1. Fr2NbSeBr5 (I4mm): revM06 calculated minimum vertical band gap 4.212 eV